SbAsTe3 [C2/m, monoclinic] / an independent-particle absorption spectrum (r2SCAN+rVV10, shifted to G0W0's gap) / long-wave birefringence by independent particles 1.569 / spread of the onset of absorption between polarisations 0.13 eV / long-wave refractive index by independent particles 5.90 / electronic permittivity by independent particles 34.81 / limiting solar efficiency of a film 100 nm thick 9.4 % / computed height of the onset of absorption above the band gap 0.12 eV
Ga3BO6 [Pnma, orthorhombic], temperature: 300 / DFT (r2SCAN) / lattice thermal conductivity in its best direction at 300 K by the Boltzmann equation in r2SCAN 6.10 W/(m K) / mean lattice thermal conductivity with one isotope of each element at 300 K by the Boltzmann equation in r2SCAN 5.40 W/(m K) / share of the heat-carrying phonons' scattering that is by four-phonon collisions at 300 K by the Boltzmann equation in r2SCAN 6.8 % / free path beyond which half of the heat is carried at 300 K by the Boltzmann equation in r2SCAN 26.3 nm / lattice thermal conductivity along a at 300 K by the Boltzmann equation in r2SCAN 4.69 W/(m K) / lattice thermal conductivity along b at 300 K by the Boltzmann equation in r2SCAN 5.14 W/(m K)